Computed values

r2SCAN meta-GGA run on low-density a-InGaZnO4 (ρ = 5.53 g/cm³), O atom (bonded to 2 In, 1 Ga and 1 Zn; 3.62 Å from the defect) at interstitial H (charge +1; as a hydroxyl; nearest metals Zn at 2.5 Å, Ga at 2.7 Å, In at 2.8 Å, Zn at 2.9 Å and Zn at 3.0 Å) (remark: not checked against measurements; a learned potential made the glass; without the cell's charged background, about 0.2 eV higher per unit of positive charge; with the core hole its sign may differ) finished: initial-state O 1s binding-energy shift (relative to its element's mean in the defect-free film) = 0.33 eV, initial-state O 1s binding-energy shift (relative to the same atom without the defect) = 0.19 eV